transition-state theory on optB88-vdW//r2SCAN+rVV10 predicts that MoO2Cl2 adsorbed on a full inhibitor layer of butanethiol (bound by BuSH + NH2* → C4H9S* + NH3; 3.4 per nm²), less one molecule per cell, on Si(100)-(2×1) with one Si–NH₂ and one Si–H per dimer and all Si–NH₂ sites along the same edge of the row (1.18 nm² cell, gas at 10 Pa) (remark: not checked against measurements; with estimated vibrations) has a log10 of the equilibrium site occupancy (fraction of sites) by the intact molecule at 400 °C, neglecting reactions of -2.9.
transition-state theory on r2SCAN+rVV10 gives the reaction O-[C5H10F3Si]* + MoCl5 → O-MoCl4* + [C5H10F3Si]Cl at a full inhibitor layer of (dimethylamino)dimethyl(3,3,3-trifluoropropyl)silane (bound by SiMe2(C2H4CF3)(NMe2) + H* → SiC5H10F3* + C2H7N; 1.8 per nm²) on a-Al₂O₃ slab with 7.2 surface OH per nm² (1.11 nm² cell, gas at 10 Pa) (remark: not checked against measurements; a higher saddle may lie on the way; an unconfirmed saddle; one patch of a glass that a learned potential made; other bonds change too; the slab has a lower form; with estimated vibrations) a log10 k_fwd (k_fwd in s⁻¹, adsorbed reactant) at 400 °C of 3.1.
r2SCAN+rVV10 gives Mo(CO)6 adsorbed on a full inhibitor layer of butyltrihydroxysilane (bound by Si(nBu)(OH)3 → SiC4H11O3* + ½ H2; 5.6 per nm²), less one molecule per cell, on clean TiN (100) facet (1.78 nm² cell) (remark: not checked against measurements; its electronic state is in doubt) an adsorption energy for molecular (undissociated) adsorption, negative if favorable of -0.63 eV.
transition-state theory on optB88-vdW//r2SCAN+rVV10 predicts that diethylzinc adsorbed on a full inhibitor layer of butanethiol (bound by BuSH + OH* → C4H9S* + H2O; 3.3 per nm²) on a-HfO₂ slab with 6.7 surface OH per nm² (1.19 nm² cell) (remark: not checked against measurements; one patch of a glass that a learned potential made; with estimated vibrations) has an Arrhenius desorption activation energy of the intact molecule at 250 °C of 0.69 eV, a common logarithm of k_des in s⁻¹ for the molecularly adsorbed species leaving intact at 150 °C of 10.2, a common logarithm of k_des in s⁻¹ for the molecularly adsorbed species leaving intact at 250 °C of 11.8 and a common logarithm of k_des in s⁻¹ for the molecularly adsorbed species leaving intact at 350 °C of 12.8.
optB88-vdW//r2SCAN+rVV10 gives the reaction Ru(C6H6)(chd) → Ru(chd)* + C6H6* (Ru(C6H6)(chd) = (benzene)(1,3-cyclohexadiene)ruthenium) on bare Cu(111) (0.88 nm² cell) (remark: r2SCAN+rVV10 missed its lab check on barriers; from a constrained structure, not a true saddle) an activation barrier from the adsorbed state of 1.65 eV and an apparent activation energy relative to the separated reactants of 0.84 eV.
transition-state theory on HSE06-D3(BJ)//r2SCAN+rVV10 gives the reaction Ru(tmm)(CO)3 → RuC7H6O3* (in which the surface's O-H bond parts; Ru(tmm)(CO)3 = tricarbonyl(trimethylenemethane)ruthenium) at a full inhibitor layer of aniline (bound by aniline + OH* → C6H6N* + H2O; 3.3 per nm²), less one molecule per cell, on hexagonal-phase La₂O₃(0001) hydroxylated to 10.0 OH groups/nm² (1.20 nm² cell, gas at 10 Pa) (remark: not checked against measurements; other bonds change too; the product can fall back, so it assumes a further step that takes 1 s; the slab has a lower form; the surface has many forms, and lower ones may exist; with estimated vibrations) a log10 of the site-normalized net reaction rate in s⁻¹ at 150 °C, with competing channels neglected of -5.5, a log10 of the site-normalized net reaction rate in s⁻¹ at 250 °C, with competing channels neglected of -7.3 and a log10 of the site-normalized net reaction rate in s⁻¹ at 350 °C, with competing channels neglected of -8.6.
transition-state theory on optB88-vdW//r2SCAN+rVV10 gives the reaction O-H* + Ti(NMe2)4 → O-Ti(NMe2)3* + HNMe2 (Ti(NMe2)4 = tetrakis(dimethylamido)titanium) on disordered RuO₂ layer on Ru(0001), with 3.8 OH per nm² (a model of ruthenium's native oxide) (1.57 nm² cell, gas at 10 Pa) (remark: r2SCAN+rVV10 missed its lab check on sticking probabilities; a structure isn't fully relaxed; includes a change of the surface's moments; includes a rearrangement of the surface; its electronic state is in doubt; one patch of a glass that a learned potential made) an Arrhenius activation energy of the reaction from the adsorbed state at 250 °C of 0.39 eV and a log10 k_fwd (k_fwd in s⁻¹, adsorbed reactant) at 250 °C of 8.6.
r2SCAN+rVV10 gives the reaction W(CO)6 → W(CO)5* + CO* at a full inhibitor layer of aniline (bound by aniline → C6H6N* + ½ H2; 2.7 per nm²), less one molecule per cell, on bare W(110) slab (1.48 nm² cell) (remark: not checked against measurements; other bonds change too) a reaction energy before product desorption, relative to the separated reactants of -4.31 eV.
transition-state theory on HSE06-D3(BJ)//r2SCAN+rVV10 gives bis(N,N'-diisopropylacetamidinato)manganese adsorbed on NH₂/NH-terminated amorphous Si₃N₄ (4.3 NH₂/nm², 4.3 NH/nm²) (2.33 nm² cell, gas at 10 Pa) (remark: not checked against measurements; one patch of a glass that a learned potential made; the adsorbed molecule has a nearly broken bond; the slab has a lower form) a log10 of the equilibrium site occupancy (fraction of sites) by the intact molecule at 250 °C, neglecting reactions of -4.0.
r2SCAN+rVV10 predicts that the reaction C3H8N* + H2O → NMe3 + OH* at a full inhibitor layer of trimethylamine (bound by NMe3 → C3H8N* + ½ H2; 3.2 per nm²) on bare Ru(0001) (1.57 nm² cell) has a q_Bader of the reacting C atom at the transition state of -0.02 e, a q_Bader of the reacting N atom at the transition state of -1.01 e, a q_Bader of the reacting O atom at the transition state of -1.15 e and a q_Bader of the reacting H atom at the transition state of 0.43 e.
transition-state theory on optB88-vdW//r2SCAN+rVV10 gives the reaction CoCp2 → Co(C5H5)* + C5H5* (CoCp2 = bis(cyclopentadienyl)cobalt) at a full inhibitor layer of acetic acid (bound by AcOH → C2H3O2* + ½ H2; 6.8 per nm²), less one molecule per cell, on bare Co(0001) slab (1.47 nm² cell, gas at 10 Pa) (remark: not checked against measurements; a structure isn't fully relaxed; from a constrained structure, not a true saddle; its electronic state is in doubt; the inhibitors move aside, over an unknown barrier; with estimated vibrations) a log10 k_fwd (k_fwd in s⁻¹, adsorbed reactant) at 250 °C of -29.6.
transition-state theory on ωB97M-V//r2SCAN+rVV10 gives the reaction MoO2(acac)* + H2 → MoHO(OH)(acac)* on amorphous Ta2O5 with 4.7 OH per nm², carrying the product of O-H* + MoO2(acac)2 → O-MoO2(acac)* + Hacac (1.27 nm² cell, gas at 10 Pa) (remark: not checked against measurements; one patch of a glass that a learned potential made; the precursor's own reaction is doubtful; the reference surface relaxed to a lower form; the slab has a lower form; with estimated vibrations) a log10 k_fwd (k_fwd in s⁻¹, adsorbed reactant) at 250 °C of -5.9.
HSE06-D3(BJ)//r2SCAN+rVV10 predicts that the reaction Si-H* + MoCl5 → Si-MoCl4* + HCl on 4H-SiC(0001) slab with every top-layer silicon atom terminated by one hydrogen atom (0.98 nm² cell) (remark: not checked against measurements; on the hexagonally stacked one of this polytype's two terraces) has a reaction energy from the separated reactants to the separated products of 1.06 eV.
transition-state theory on r2SCAN+rVV10 predicts that the reaction Ge-H* + PH2(tBu) → Ge-PH2* + isobutane (PH2(tBu) = (tert-butyl)phosphine) on Si0.5Ge0.5(100)-(2×1), with one H on each dimer atom (1.22 nm² cell, gas at 10 Pa) (remark: this method missed its lab check on sticking probabilities; a lower path may exist; a structure isn't fully relaxed; one random arrangement of the alloy; with estimated vibrations) has a base-10 logarithm of the Arrhenius A factor for reaction from the adsorbed precursor state in s⁻¹ at 250 °C of 12.0 and a log10 k_fwd (k_fwd in s⁻¹, adsorbed reactant) at 250 °C of -15.4.
transition-state theory on rev-vdW-DF2//r2SCAN+rVV10 gives the reaction O-[C3H9Si]* + Mn(iPr-amd)2 → O-Mn(iPr-amd)* + [C3H9Si]iPr-amd (Mn(iPr-amd)2 = bis(N,N'-diisopropylacetamidinato)manganese) at a full inhibitor layer of (dimethylamino)trimethylsilane (bound by SiMe3(NMe2) + H* → SiC3H9* + C2H7N; 2.8 per nm²), less one molecule per cell, on a-SiO₂ slab with 4.1 surface OH per nm² (1.45 nm² cell, gas at 10 Pa) (remark: not checked against measurements; a higher saddle may lie on the way; an unconfirmed saddle; crowded by its periodic images; one patch of a glass that a learned potential made; the slab has a lower form; with estimated vibrations) a log10 k_fwd (k_fwd in s⁻¹, adsorbed reactant) at 250 °C of -19.2.
transition-state theory on rev-vdW-DF2//r2SCAN+rVV10 predicts that the reaction Ru(PhEt)(Et-chd·H)* + H2 → Ru(Et-chd·H)(H2)* + PhEt (with the co-reactant's H-H bond parted) on amorphous TiO2 with 4.1 OH per nm², carrying the product of O-H* + Ru(PhEt)(Et-chd) → O-Ru(PhEt)(Et-chd·H)* (1.46 nm² cell, gas at 10 Pa) (remark: not checked against measurements; a lower path may exist; an approximate top, which may be no true saddle; one patch of a glass that a learned potential made; the precursor's own reaction is doubtful) has a log10 of the site-normalized net reaction rate in s⁻¹ at 150 °C, with competing channels neglected of -11.0, a log10 of the site-normalized net reaction rate in s⁻¹ at 250 °C, with competing channels neglected of -8.1, a log10 of the site-normalized net reaction rate in s⁻¹ at 350 °C, with competing channels neglected of -6.1 and a log10 of the site-normalized net reaction rate in s⁻¹ at 450 °C, with competing channels neglected of -4.7.
transition-state theory on r2SCAN+rVV10 gives tetrakis(dimethylamido)hafnium adsorbed on a full inhibitor layer of aniline (bound by aniline + OH* → C6H6N* + H2O; 4.9 per nm²) on (0001)-oriented wurtzite ZnO with a hydroxyl-terminated surface carrying 5.6 bridged OH groups/nm² (1.44 nm² cell, gas at 10 Pa) (remark: not checked against measurements; the polar slab has an unscreened field; with estimated vibrations) a log10 of the equilibrium site occupancy (fraction of sites) by the intact molecule at 250 °C, neglecting reactions of -9.4.
transition-state theory on r2SCAN+rVV10 gives tricarbonyl(2,3-dimethylbutadiene)ruthenium adsorbed on bare cubic TaN(100), distorted (1.54 nm² cell) (remark: not checked against measurements; a structure isn't fully relaxed; includes a rearrangement of the surface; its electronic state is in doubt; the adsorbed molecule has a nearly broken bond; the ideal slab's distortion is peculiar to this cell) an Arrhenius desorption activation energy of the intact molecule at 250 °C of 3.55 eV, a log10 of the desorption prefactor of the molecularly adsorbed species in s⁻¹ at 250 °C of 20.9, a common logarithm of k_des in s⁻¹ for the molecularly adsorbed species leaving intact at 150 °C of -21.4, a common logarithm of k_des in s⁻¹ for the molecularly adsorbed species leaving intact at 250 °C of -13.3, a common logarithm of k_des in s⁻¹ for the molecularly adsorbed species leaving intact at 350 °C of -7.8 and a common logarithm of k_des in s⁻¹ for the molecularly adsorbed species leaving intact at 450 °C of -3.9.
transition-state theory on optB88-vdW//r2SCAN+rVV10 predicts that the reaction C2H5O* + H2 → EtOH + H* at a full inhibitor layer of ethanol (bound by EtOH + OH* → C2H5O* + H2O; 3.4 per nm²) on OH-terminated a-MoO₃ (4.1 OH/nm²) as a model for molybdenum native oxide (1.46 nm² cell, gas at 10 Pa) (remark: r2SCAN+rVV10 missed its lab check on layers' densities and losses; one patch of a glass that a learned potential made; the loss may only thin the layer) has a log10 of the site-normalized net reaction rate in s⁻¹ at 150 °C, with competing channels neglected of -16.1, a log10 of the site-normalized net reaction rate in s⁻¹ at 250 °C, with competing channels neglected of -12.4, a log10 of the site-normalized net reaction rate in s⁻¹ at 350 °C, with competing channels neglected of -10.1 and a log10 of the site-normalized net reaction rate in s⁻¹ at 450 °C, with competing channels neglected of -8.4.
transition-state theory on rev-vdW-DF2//r2SCAN+rVV10 predicts that the reaction Hf(MeCp)2Me(OMe) → Hf(MeCp)2Me* + OMe* (Hf(MeCp)2Me(OMe) = methoxo(methyl)bis(methylcyclopentadienyl)hafnium) on bare NiAl(110) (0.92 nm² cell, gas at 10 Pa) (remark: this method missed its lab check on sticking probabilities; a lower path may exist; crowded by its periodic images; the product can fall back, so it assumes a further step that takes 1 s; with estimated vibrations) has a log10 of the site-normalized net reaction rate in s⁻¹ at 150 °C, with competing channels neglected of -12.5, a log10 of the site-normalized net reaction rate in s⁻¹ at 250 °C, with competing channels neglected of -13.4, a log10 of the site-normalized net reaction rate in s⁻¹ at 350 °C, with competing channels neglected of -14.0 and a log10 of the site-normalized net reaction rate in s⁻¹ at 450 °C, with competing channels neglected of -14.4.
transition-state theory on r2SCAN+rVV10 predicts that Si(NCO)4 adsorbed on a full inhibitor layer of aniline (bound by aniline → C6H6N* + ½ H2; 2.6 per nm²), less one molecule per cell, on bare Mo(110) slab (1.54 nm² cell) (remark: not checked against measurements; with estimated vibrations) has an Arrhenius desorption activation energy of the intact molecule at 250 °C of 3.11 eV, a log10 of the desorption prefactor of the molecularly adsorbed species in s⁻¹ at 250 °C of 23.7, a common logarithm of k_des in s⁻¹ for the molecularly adsorbed species leaving intact at 150 °C of -13.3, a common logarithm of k_des in s⁻¹ for the molecularly adsorbed species leaving intact at 250 °C of -6.2 and a common logarithm of k_des in s⁻¹ for the molecularly adsorbed species leaving intact at 350 °C of -1.4.
r2SCAN+rVV10 gives the reaction [C4H9O3P]H* + Hf(NMe2)4 → [C4H9O3P]Hf(NMe2)3* + HNMe2 (Hf(NMe2)4 = tetrakis(dimethylamido)hafnium) at a full inhibitor layer of butylphosphonic acid (bound by BuPO3H2 → PC4H10O3* + H*; 2.8 per nm²) on (0001) surface of wurtzite CoO bearing 5.7 bridging OH groups per square nanometre, representing cobalt native oxide (1.40 nm² cell) (remark: not checked against measurements; a chelated product may be lower; a surface atom is drawn up, over an unknown barrier) a reaction energy before product desorption, relative to the separated reactants of -2.20 eV and a reaction energy from the separated reactants to the separated products of -1.35 eV.
r2SCAN+rVV10 gives the reaction MoO2(acac)* + H2 → (MoO2(acac)·H2)* (with its H-H bond parted) on hydroxylated monoclinic ZrO2(-111), with 4.5 bridging OH per nm², carrying the product of O-H* + MoO2(acac)2 → O-MoO2(acac)* + Hacac (1.33 nm² cell) (remark: not checked against measurements; a lower path may exist) an activation barrier from the adsorbed state of 1.81 eV and an apparent activation energy relative to the separated reactants of 1.62 eV.